Compound	Symmetry	System	Theory	Formation enthalpy [eV]
Sc2SeS	P63/mmc	neutral Se vacancy, 32-atom cell, from the pure elements	PBEsol	4.18
Ga4SrO7	Pmn21	neutral vacant Ga site (site 1 of 2), 48-atom supercell, elemental reference states	SevenNet-0+D3(BJ) (machine-learned potential)	8.05